Calculated properties

Q: What does r2SCAN-D4//ωB97X-D3(BJ) give for the gas-phase dissociative ionization e⁻ + HfEtCl → HfEt⁺ (rearranged) + Cl + 2 e⁻ (remark: not checked against measurements; the spin-orbit correction may lower a closed shell slightly too much)?
A: The minimum energy thermochemically required for the reaction at 0 K is 11.52 eV.

Q: What does r2SCAN-D4//ωB97X-D3(BJ) give for the gas-phase EI fragmentation pathway CF3CH2OCF2CHF2 + e⁻ → [CF3CH2OCF2]⁺ + CHF2 + 2e⁻ (parent molecule: 1,1,2,2-tetrafluoroethyl 2,2,2-trifluoroethyl ether)?
A: The minimum energy thermochemically required for the reaction at 0 K is 11.31 eV.

Q: What does B2GP-PLYP-D3(BJ)//ωB97X-D3(BJ) give for the gas-phase dissociative ionization e⁻ + GeH2(NCMe) → GeH2⁺ (as loosely held pieces) + MeCN + 2 e⁻ (NCMe: acetonitrile) (remark: not checked against measurements)?
A: The minimum energy thermochemically required for the reaction at 0 K is 9.45 eV.

Task: estimate the r2SCAN-D4//ωB97X-D3(BJ) result for the gas-phase ion-pair formation e⁻ + ReMe4 → ReMe3⁺ + CH3⁻ + e⁻ (remark: not checked against measurements).
Answer: minimum energy thermochemically required for the reaction at 0 K 9.04 eV